First-principles data

## ordered Hf0.5Zr0.5O2 (space group No. 7), O-site vacancy complexed with interstitial H (V(O)–H(i)), polar orthorhombic phase, Hf and Zr in alternate (001) planes, charge -2, spin 1/2, on the O site with 1 Hf and 2 Zr at a mean 2.11 Å, about C1 symmetry, nucleus: Zr with 1 H at 1.99 Å and 6 O at 2.12 to 2.48 Å, with the most spin
hybrid DFT (HSE06) results
remark: hardly checked against measurements for such a metal; much of the isotropic part may be the PAW potential's error; the isotropic part is numerically unsure by about 3 MHz; the orbital term is left out, and may be large; the isotropic part lacks core polarization
isotropic component of the ⁹¹Zr hyperfine tensor: -55.7 MHz